- gaseous TiCp(OH)3, name: (cyclopentadienyl)trihydroxotitanium: ωB97M-V//ωB97X-D3(BJ) (remark: not checked against measurements) vertical ionization potential 9.14 eV, adiabatic ionisation potential (AIP) 8.28 eV, EA_adiab 0.72 eV, VDE (anion) 1.34 eV
- amorphous InGaZnO4, In atom (bonded to 5 O; 2.91 Å from the defect) at an O vacancy (charge 0; the missing O was bonded to 3 In and 1 Zn; nearest metals In at 1.3 Å, In at 2.1 Å, Zn at 2.2 Å, In at 2.9 Å and Ga at 3.0 Å): DFT (r2SCAN) (remark: such values missed their lab check, which had only other elements; a learned potential made the glass) QCC C_Q for In-115 -310 MHz, η_Q 0.15
- amorphous 1:4:1 indium-gallium-zinc oxide, Ga atom (neighbours O at 1.83, 1.96, 1.98 and 2.05 Å; H at 1.67 Å; nearest metal Zn at 2.99 Å; 1.67 Å from the defect) at an O vacancy holding one H (charge -1; as H on metal; the missing O was bonded to 3 Ga; nearest metals Ga at 1.8 Å, Ga at 2.0 Å, Ga at 2.3 Å, In at 2.8 Å and Ga at 2.9 Å): HSE06 on r2SCAN geometries (remark: such values missed their lab check; a learned potential made the glass; metals trap two of the electrons, and in HSE06 such forms are almost never as stable as charge +1; includes a lasting rearrangement of the glass) ⁷¹Ga NMR quadrupolar coupling parameter C_Q -13.2 MHz, η_Q 0.26
- gaseous AsBr2, name: arsenic dibromide: CCSD(T)//ωB97X-D3(BJ) (remark: not checked against measurements; a ground state's spin is unsure) EA_adiab 1.95 eV, VDE (anion) 2.02 eV
- NiCl2 adsorbed on the Ni/Si-terminated NiSi(111) surface: rev-vdW-DF2 (remark: this method missed its lab check on binding energies) adsorption Gibbs free energy ΔG_ads(T, p) at T = 200 °C and p = 10 Pa, harmonic approximation -2.84 eV, adsorption Gibbs free energy ΔG_ads(T, p) at T = 300 °C and p = 10 Pa, harmonic approximation -2.57 eV, adsorption Gibbs free energy ΔG_ads(T, p) at T = 400 °C and p = 10 Pa, harmonic approximation -2.31 eV
- amorphous In-Ga-Zn oxide (In:Ga:Zn = 1:3:6), Zn atom (bonded to 4 O; 2.43 Å from the defect) at interstitial H (charge -1; as a hydroxyl; nearest metals Zn at 2.4 Å, Zn at 2.4 Å, Zn at 2.6 Å, Ga at 2.7 Å and Ga at 2.8 Å): DFT (r2SCAN) (remark: such values missed their lab check; a learned potential made the glass; metals trap two of the electrons, and in HSE06 such forms are almost never as stable as charge +1; includes a lasting rearrangement of the glass) ⁶⁷Zn quadrupolar coupling constant C_Q 24.5 MHz, η_Q 0.36
- dissociation step *CH2OH → *CH2 + *OH on the (211) facet of Ir: RPBE//rev-vdW-DF2 (remark: not checked against measurements) ΔE_rxn (species adsorbed separately) -0.87 eV
- *BHOH → *BOH + *H over W(110): r2SCAN+rVV10//rev-vdW-DF2 (remark: not checked against measurements) ΔE_rxn (species adsorbed separately) -0.24 eV
- substrate-free film of 6 cation layers cut parallel to (001) from crystalline GeO2 of the α-PbO2 structure type (Pbcn), orientation given in the axes of a 4.3 × 5.3 × 4.8 Å cell, both faces clean: r2SCAN+rVV10 (remark: not checked against measurements) longitudinal surface stress along the 4.30 Å edge of the surface cell (negative if compressive) -3.39 N/m, surface stress τ transverse to the 4.30 Å unit-cell edge (τ > 0 tensile) -2.82 N/m, absolute off-diagonal component of the surface stress tensor, with one axis along the 4.30 Å cell edge 0.00 N/m
- clean (110) face of TiO2 in the rutile structure, N atom (in C6H18HfN3; bonded to 2 C and Hf, and to Ti of the surface) of the adsorbed product of the step Hf(NMe2)4 → Hf(NMe2)3* + NMe2*, surface concentration Γ = 0.87 nm⁻²: PBEsol ΔSCF on r2SCAN+rVV10 geometries (remark: not checked against measurements; the product may have lower forms) shift of the nitrogen 1s binding energy from that of nitrogen bonded to 2 C and one Hf in tetrakis(dimethylamino)hafnium vapour 0.89 eV
- the aqueous cleavage of the W-O bond of WO2(OH)-OWO2OH (a cluster model of WO3) by acetic acid, 3 further explicit waters, etchant at 1 mol/L, a path on which the metal first binds the new group: ωB97M-V/SMD//B3LYP-D4 (remark: this method missed its lab check; includes the metal's uptake of water; the metal may hold too few waters; forms with a further bridge, which can be much lower, were left out) Gibbs free energy of the reactant complex relative to the separated reactants at 25 °C -33.5 kJ mol⁻¹, Gibbs free energy change at 25 °C from the separated reactants to transition state 1 (W-O bond-forming step) 5.5 kJ mol⁻¹, Gibbs free energy at 25 °C of intermediate Int1 (after the metal binds a new ligand other than water, before bond cleavage) referenced to the infinitely separated reactants -26.5 kJ mol⁻¹, ΔG(separated reactants → TS2) at 25 °C (H transfer) -4.9 kJ mol⁻¹, Gibbs free energy of the second intermediate (bond intact, new non-water ligand on the metal) relative to the separated reactants at 25 °C -7.0 kJ mol⁻¹, relative Gibbs energy of the post-reaction complex (25 °C, separated reactants as zero) 12.8 kJ mol⁻¹
- β-Si3N4(0001) with 6.0 Cl and 6.0 NH per nm², recoil ejection of H from the surface, single recoil event of 5.4 eV, H knocked outward at 0° to the surface normal, starting 1.01 Å below the highest atom, 1 H-N bond to the substrate, 1.50 nm² supercell at 0 K: r2SCAN molecular dynamics force on H at 1.81 fs (positive back toward the surface) 5.17 eV/Å, force on H at 4.44 fs (positive back toward the surface) 3.67 eV/Å, force on H at 10.61 fs (positive back toward the surface) 0.41 eV/Å, force on H at 20.3 fs (positive back toward the surface) -0.14 eV/Å, force on H at 28.58 fs (positive back toward the surface) -0.11 eV/Å, force on H at 36.31 fs (positive back toward the surface) -0.03 eV/Å
- Y4Rh9Si5 (R-3m), r2SCAN structure: PBEsol + Boltzmann transport with a constant mean free path (remark: not checked against measurements) transverse Lorentz-force magnetoresistance Δρ/ρ (mean over three axes, B × MFP = 100 T nm) 4.2 %, transverse Lorentz-force magnetoresistance Δρ/ρ (mean over three axes, B × MFP = 1000 T nm) 78 %, orbital magnetoresistance with field parallel to current (average of three axes, B times mean free path = 100 T nm) 1.8 %, orbital magnetoresistance with field parallel to current (average of three axes, B times mean free path = 1000 T nm) 33 %
- InSb (F-43m), antiphase boundary on (110), after sliding sideways from the ideal structure, under 3% tensile strain along the plane's normal, counting the work against that constant stress: DFT (r2SCAN) (remark: not checked against measurements) planar fault energy 215 mJ/m²
- interstitial metal atom, Cu, in organosilicate low-k dielectric (SiCOH) with [CH3]/[Si] = 2/3, charge state +1, averaged over cells: DFT (r2SCAN) (remark: the glass is a bond-switching model) Bader charge of Cu in the initial state of the migration 0.73 e, total magnetisation at the starting point of the migration path 0 μ_B, NN distance of Cu (initial state, IS, of the migration path) 1.92 Å, initial-state strain energy of the glass matrix for migration 0.56 eV
- the reaction Al(hfac)(CH3)* → Al(CH3)* + hfac* on Ru(0001), hfac: hexafluoroacetylacetonate: r2SCAN+rVV10//rev-vdW-DF2 (remark: this method puts whole depositions too far uphill) ΔE_rxn (species adsorbed separately) 1.08 eV